Calculated properties

Be on Ga's site next to a vacancy of As in zinc-blende GaAs [F-43m] (charge -1, spin 1/2, about Cs symmetry) was studied in r2SCAN on HSE06 geometries (remark: this charge is never the stable one), where its total arsenic spin population equals 0.35 electrons, its total beryllium spin population equals 0.00 electrons and its total gallium spin population equals 0.65 electrons.